First-principles data

Within PBEsol, BiAl2BO6 [C2] is found to have a Debye temperature from elastic constants of 425.7 K. CaAlGeO4F [C2/c] was studied in PBE0, where its Debye temperature from elastic constants equals 602.3 K. YTi2Ni9 [R-3m] was studied in PBEsol, where its Debye temperature from elastic constants equals 451.9 K. Hf3ZrO2 [C2/m] was studied in MACE-MPA-0 (machine-learned potential), where its Debye temperature from elastic constants equals 357.6 K. In2PSb [C2] was studied in PBEsol, where its Debye temperature from elastic constants equals 229.3 K. Within SevenNet-0 (machine-learned potential), Hf6InPb [P-6m2] is found to have a Debye temperature from elastic constants of 98.24 K. Within PBEsol, ScTlGeCl6 [P312] is found to have a Debye temperature from elastic constants of 146.1 K. PtNi4CuAl4 [Amm2] was studied in PBEsol, where its Debye temperature from elastic constants equals 399.4 K. Within r2SCAN, VGeO4 [I41md] is found to have a Debye temperature from elastic constants of 792.7 K. LaPd [P21/m] was studied in PBEsol, where its Debye temperature from elastic constants equals 182.0 K. ZrSbSe [Immm] was studied in PBEsol, where its Debye temperature from elastic constants equals 318.2 K. Within PBEsol, Ca3TaN3 [Cmcm] is found to have a Debye temperature from elastic constants of 403.6 K. BeCd4Se4S [I-4] was studied in r2SCAN, where its Debye temperature from elastic constants equals 224.5 K. MgGaAlSe2STe [P1] was studied in r2SCAN, where its Debye temperature from elastic constants equals 254.7 K. Ti4CdCu [Pmmn] was studied in PET-OMat-S (machine-learned potential), where its Debye temperature from elastic constants equals 357.4 K. Within PBEsol, Ti3S [Cmcm] is found to have a Debye temperature from elastic constants of 528.7 K.